TaTiNb4Si4 (#83) | HSE06 hybrid DFT | density of electronic states g(E) within roughly 0.2 eV on either side of the Fermi level 0.399 states/eV per atom
BaGe2 (#164), in the BaSi2 lattice | MACE-MPA-0 (machine-learned potential) (remark: without LO-TO splitting) | highest-frequency Γ mode without LO–TO splitting 216 1/cm
BiHBr2 (#194) | HSE06+D3 | calculated min. direct gap 1.478 eV
BeHgMg2Se4 (#160) | DFT (PBEsol) | θD^el 207.5 K
Ba2Ca4HfO8 (#139) | DFT (PBEsol) (remark: doubtful) | hole eff. mass (directional harmonic avg.) 0.759 m0
SrCu2O2 (#141), ε_[001] = -2%, uniaxial | PET-OMAD-S (machine-learned potential) | E(ε) − E(0) 2.509 meV per atom | uniaxial stress (+ tensile, − compressive) -2.873 GPa
cubic spinel CdIn2O4 | MACE-MPA-0 (machine-learned potential) | min. optical phonon freq. at Γ (imag. as negative) 78.86 1/cm
Sc6Al2CN (#225), ε_[111] = +1.2%, uniaxial | PET-OMAD-S (machine-learned potential) | E(ε) − E(0) 1.493 meV per atom | uniaxial stress (+ tensile, − compressive) 2.304 GPa
ordered In1.5Ga0.5NAs (#8), ε_biax = -1% in the (010) plane | r2SCAN meta-GGA | distance from N to its farthest first-shell neighbor 2.260 Å | relative change in the (010) interplanar spacing 0.701 %
YNi3Mn2 (#191) | HSE06 hybrid DFT | calculated Eg 0.00 eV
HfSi (#194) | r2SCAN meta-GGA | mass density 7.239 g cm⁻³ | mean nearest-neighbour (NN) spacing 2.611 Å | lattice parameter a 4.577 Å | c-axis lattice parameter 5.223 Å | shortest Hf nearest-neighbor distance 2.611 Å [experiment: HfSi (FeB type, Pnma): density 10.27 g/cm³]
KNa2TlBrCl3 (#6) | HSE06+BSE | ground-state direct-exciton binding energy 0.779 eV | energy of the first bright exciton 3.880 eV | n at 589 nm including e–h interaction 2.021